Computed values

compound, space group, case, theory, result
Al6PAs5, P-4m2, at 2 GPa, r2SCAN meta-GGA, lowest Γ-point phonon frequency excluding acoustic modes (imaginary reported as negative) 69.15 cm-1; orientation-averaged phonon thermal conductivity at 300 K 60.32 W/mK; basal-plane (⊥ c) lattice thermal conductivity at T = 300 K 67.92 W/mK; c-axis lattice thermal conductivity at 300 K 45.13 W/mK; directionally averaged lattice thermal conductivity at 300 K without isotope scattering 60.32 W/mK
MnAl, Pm-3m, -1% biaxial strain in the (111) plane, DFT-LDA, lowest Γ-point phonon frequency excluding acoustic modes (imaginary reported as negative) 347.6 cm-1
TiWRu2, Cmcm, -, PET-OMat-S (machine-learned potential), lowest Γ-point phonon frequency excluding acoustic modes (imaginary reported as negative) 78.24 cm-1
AgCuCdGeS4, I-4, -, DFT-LDA, lowest Γ-point phonon frequency excluding acoustic modes (imaginary reported as negative) 43.82 cm-1
Li2InScSe3S, P1, -, PET-MAD-S 1.6 (machine-learned potential), lowest Γ-point phonon frequency excluding acoustic modes (imaginary reported as negative) 72.93 cm-1
In5NP3As, Imm2, -, PET-OMAD-S (machine-learned potential), lowest Γ-point phonon frequency excluding acoustic modes (imaginary reported as negative) 45.57 cm-1; orientation-averaged phonon thermal conductivity at 300 K 15.03 W/mK; directionally averaged lattice thermal conductivity at 300 K without isotope scattering 15.06 W/mK
Heusler Co2FeSi, -, "+2.25% biaxial strain in the (001) plane, other dimensions held", HSE06 hybrid DFT, lowest Γ-point phonon frequency excluding acoustic modes (imaginary reported as negative) 225.9 cm-1
CaZnGa3, I-4m2, -, GGA-PBEsol, lowest Γ-point phonon frequency excluding acoustic modes (imaginary reported as negative) 60.88 cm-1
YAlF6, Fm-3m, -, r2SCAN meta-GGA, lowest Γ-point phonon frequency excluding acoustic modes (imaginary reported as negative) -25.47 cm-1; mean clamped-ion dielectric constant 1.887; direction-averaged n(0) 1.374; refractive index difference ne − no 0.000
Li2NiO2, R-3m, -, GGA-PBEsol, lowest Γ-point phonon frequency excluding acoustic modes (imaginary reported as negative) 213.5 cm-1
MgCu2GeTeSe3, Cm, -, r2SCAN meta-GGA, lowest Γ-point phonon frequency excluding acoustic modes (imaginary reported as negative) 56.01 cm-1
ordered Mg0.5Zn0.25Cd0.25Te, Pm, "+2.4% biaxial strain in the (001) plane, other dimensions held", r2SCAN meta-GGA, lowest Γ-point phonon frequency excluding acoustic modes (imaginary reported as negative) 37.88 cm-1; mean clamped-ion dielectric constant 6.141; direction-averaged n(0) 2.478
CMo2, P-3m1, -, r2SCAN meta-GGA, lowest Γ-point phonon frequency excluding acoustic modes (imaginary reported as negative) 192.6 cm-1
GaAl2N3, Imm2, at 6 GPa, GGA-PBEsol, lowest Γ-point phonon frequency excluding acoustic modes (imaginary reported as negative) 210.8 cm-1; orientation-averaged phonon thermal conductivity at 300 K 123.0 W/mK; directionally averaged lattice thermal conductivity at 300 K without isotope scattering 129.6 W/mK
hexagonal-diamond Ge, -, -1.2% biaxial strain in the (11-20) plane, Tersoff (force field), lowest Γ-point phonon frequency excluding acoustic modes (imaginary reported as negative) 109.4 cm-1
ordered Hg0.125Zn0.875S0.5Se0.5, P3m1, -, PET-OMat-S (machine-learned potential), lowest Γ-point phonon frequency excluding acoustic modes (imaginary reported as negative) 22.25 cm-1